Simulation summary

At the r2SCAN shifted to the HSE06 gap level, Na2AgZnF8 (space group P-1) shows a calculated absorption edge offset above Eg of 0.03 eV, a photon energy hν at the 10 per micron onset of direct absorption of 2.42 eV, an absorption coefficient at 589 nm from direct transitions of 0.00 per μm and a theoretical maximum power conversion efficiency of a 0.5 μm thick solar cell from direct absorption of 14.5 %. According to r²SCAN, Mg3TiNi2 intermetallic (space group Fd-3m) has an interband contribution to ε2 at 0.5 eV of 50, an interband contribution to ε2 at 0.75 eV of 36, an interband contribution to ε2 at 1 eV of 28, an interband contribution to ε2 at 1.25 eV of 36, an interband contribution to ε2 at 1.5 eV of 31 and an interband contribution to ε2 at 2 eV of 28.